r2SCAN gives RaCmF5 (space group C2/c, No. 15) an absolute local spin moment on curium including SOC of 6.27 μB.

r2SCAN+U gives Ba2CeWO6 (space group P-1) a Ce spin moment magnitude (with SOC) of 0.92 μB and a W spin moment magnitude (with SOC) of 0.41 μB.

r2SCAN+rVV10 predicts that PaI5Br (space group Imm2) has a Pa spin moment magnitude (with SOC) of 0.00 μB and a net spin moment μS from a spin-orbit calculation of 0.00 μB per formula unit.

r2SCAN gives Mn2Pt3Cu (space group Pmmm) a Mn spin moment magnitude (with SOC) of 3.99 μB.

r2SCAN gives HfCrC (space group P-62m, No. 189) a Cr spin moment magnitude (with SOC) of 1.54 μB and a net spin moment μS from a spin-orbit calculation of 1.51 μB per formula unit.

r2SCAN gives Sr2HfNbO6 (space group P4/mmm, No. 123) a Nb spin moment magnitude (with SOC) of 0.25 μB.

r2SCAN predicts that Am4CmN5 (space group I4/m, No. 87) has an Am spin moment magnitude (with SOC) of 5.36 μB, an absolute local spin moment on curium including SOC of 6.31 μB, a N spin moment magnitude (with SOC) of 0.30 μB and a net spin moment μS from a spin-orbit calculation of 30.16 μB per formula unit.

r2SCAN gives Nb3V3Sn2 (space group R32) a Nb spin moment magnitude (with SOC) of 0.24 μB, a V spin moment magnitude (with SOC) of 1.00 μB and a net spin moment μS from a spin-orbit calculation of 2.46 μB per formula unit.

r2SCAN+U predicts that PbGaNpCl6 (space group P-31c, No. 163) has a Np spin moment magnitude (with SOC) of 3.57 μB and a net spin moment μS from a spin-orbit calculation of 3.88 μB per formula unit.

r2SCAN+U gives ThPuBr6 (space group R-3, No. 148) a Pu spin moment magnitude (with SOC) of 5.36 μB and a net spin moment μS from a spin-orbit calculation of 5.85 μB per formula unit.

r2SCAN+U predicts that RbMnPuBr6 (space group P-31c) has a Mn spin moment magnitude (with SOC) of 4.58 μB and a Pu spin moment magnitude (with SOC) of 4.64 μB.

r2SCAN gives Hf3Ti2Pt3 (space group P6_3/mcm, No. 193) a Ti spin moment magnitude (with SOC) of 0.32 μB.

r2SCAN predicts that Li5IrO5 (space group C2/m) has an Ir spin moment magnitude (with SOC) of 0.77 μB.

r2SCAN gives TlCu2(SeO3)2 (space group P-1) a Cu spin moment magnitude (with SOC) of 0.37 μB and a net spin moment μS from a spin-orbit calculation of 1.00 μB per formula unit.

r2SCAN+U+rVV10 predicts that Cs2MnAuBr6 (space group I4/mmm) has a Mn spin moment magnitude (with SOC) of 4.33 μB, an Au spin moment magnitude (with SOC) of 0.31 μB and a net spin moment μS from a spin-orbit calculation of 4.01 μB per formula unit.

r2SCAN gives NiPd3Pt4 (space group C2/m, No. 12) a Ni spin moment magnitude (with SOC) of 1.13 μB, a Pd spin moment magnitude (with SOC) of 0.15 μB, a Pt spin moment magnitude (with SOC) of 0.22 μB and a net spin moment μS from a spin-orbit calculation of 2.32 μB per formula unit.